r2SCAN+rVV10 gives the (110) surface of CdCl2 (P42/mnm) an E_vac − E_VBM (semilocal DFT) of 8.32 eV and an electron affinity (semilocal DFT) of 5.13 eV.
r2SCAN+rVV10 predicts that the (100) face of Cd5S5HCl (Pmn2_1, #31) has an E_vac − E_VBM (semilocal DFT) of 6.34 eV and an electron affinity (semilocal DFT) of 4.53 eV.
DFT-r2SCAN gives the (001) face of AlGa3Nd4Sr4O16 (C2, #5) (against: CdTe) (remark: 4f levels left out) an E_vac − E_VBM (semilocal DFT) of 4.46 eV and an electron affinity (semilocal DFT) of 0.38 eV.
r2SCAN+rVV10 predicts that the (010) face of MoSnO4F2 (P-1, #2) has an E_vac − E_VBM (semilocal DFT) of 9.65 eV and an electron affinity (semilocal DFT) of 6.53 eV.
r2SCAN+rVV10 gives the (0001) face of VLi2F6 (R-3, #148) an E_vac − E_VBM (semilocal DFT) of 7.50 eV and an electron affinity (semilocal DFT) of 6.68 eV.
r2SCAN+rVV10 predicts that the (100) face of BeBa2SiO2N2 (C2, #5) has an E_vac − E_VBM (semilocal DFT) of 1.78 eV and an electron affinity (semilocal DFT) of -1.56 eV.
r2SCAN+rVV10 predicts that the (0001) surface of ZnSnS2Cl2 (P-3m1) has an E_vac − E_VBM (semilocal DFT) of 6.98 eV and an electron affinity (semilocal DFT) of 5.05 eV.
r2SCAN+rVV10 gives the (10-14) surface of KYTe2 (R-3m) an E_vac − E_VBM (semilocal DFT) of 4.73 eV and an electron affinity (semilocal DFT) of 3.14 eV.
r2SCAN+rVV10 predicts that the (0001) face of GaCdLiO3 (R-3m, #166) has an E_vac − E_VBM (semilocal DFT) of 8.04 eV and an electron affinity (semilocal DFT) of 6.00 eV.
r2SCAN+rVV10 gives the (0001) face of WTaCsN4 (R-3m, #166) an E_vac − E_VBM (semilocal DFT) of 3.59 eV and an electron affinity (semilocal DFT) of 1.33 eV.
r2SCAN+rVV10 predicts that the (011) surface of Na3Li(SO4)2 (P-1) has an E_vac − E_VBM (semilocal DFT) of 5.37 eV and an electron affinity (semilocal DFT) of -0.83 eV.
r2SCAN+rVV10 predicts that the (010) face of GaMgLiO3 (Cmc2_1, #36) has an E_vac − E_VBM (semilocal DFT) of 6.04 eV and an electron affinity (semilocal DFT) of 2.61 eV.